When a neutral Se vacancy (site 2 of 2) in Sc4GeSe3 (space group I4/mmm) (32-atom cell) is calculated with r2SCAN+D3(BJ), the electronic density of states near the Fermi level (within about 0.4 eV) is 0.423 states/eV per atom. We ran HSE12 on an indium dopant on a zinc site (In_Zn) (14-fold site) in Ir4Zn3Si (space group I4/mmm) (1 in 12) and found that its electronic density of states near the Fermi level (within about 0.4 eV) is 0.177 states/eV per atom. We ran DFT-r2SCAN on a rhodium dopant on a cobalt site (Rh_Co) in FeCoAl2 (space group P4/mmm) (1 in 8) (remark: doubtful) and found that its electronic density of states near the Fermi level (within about 0.4 eV) is 0.499 states/eV per atom, its DOS spin polarization near E_F is -50.07 %, its total spin magnetic moment of the cell is 6.826 μB and its largest local spin magnetic moment μ_spin is 1.790 μB. We ran DFT (LDA) on Sc3C2Sb (space group P6_3/mmc) (remark: doubtful: the average over energy may be far from the value at the Fermi level itself, and can even change the other way) and found that its electronic density of states near the Fermi level (within about 0.4 eV) is 0.551 states/eV per atom. When an indium dopant on a germanium site (In_Ge) (site 2 of 3) in IrGe4 (space group P3_121) (1 in 24) is calculated with DFT-r2SCAN, the electronic density of states near the Fermi level (within about 0.4 eV) is 0.235 states/eV per atom. We ran DFT-r2SCAN on Co2Pd3Ni (space group Cm) and found that its electronic density of states near the Fermi level (within about 0.4 eV) is 0.895 states/eV per atom, its DOS spin polarization near E_F is -68.29 % and its largest local spin magnetic moment μ_spin is 2.165 μB. When a neutral silver antisite on the cobalt site (Ag_Co) in Sc5Co2Ag (space group Fmmm) (32-atom cell) is calculated with HSE12s, the electronic density of states near the Fermi level (within about 0.4 eV) is 0.780 states/eV per atom. We ran DFT-PBEsol on TiAlN (space group I-4m2) and found that its electronic density of states near the Fermi level (within about 0.4 eV) is 0.585 states/eV per atom. We ran DFT-r2SCAN on a neutral Rh vacancy in Sc2RhZn (space group Fm-3m) (32-atom cell) and found that its electronic density of states near the Fermi level (within about 0.4 eV) is 0.599 states/eV per atom. We ran r2SCAN+rVV10 on NbWTi2O8 (space group Cmm2) and found that its electronic density of states near the Fermi level (within about 0.4 eV) is 0.402 states/eV per atom. We ran DFT (LDA) on an antimony dopant on a niobium site (Sb_Nb) (3-fold site) in ordered NbWS3.5Te0.5 (space group P3m1) (25% Sb) and found that its electronic density of states near the Fermi level (within about 0.4 eV) is 0.378 states/eV per atom. When the neutral iridium vacancy (V_Ir) in Ru4Ir (space group R-3m) (35-atom cell) is calculated with DFT-PBEsol, the electronic density of states near the Fermi level (within about 0.4 eV) is 1.039 states/eV per atom.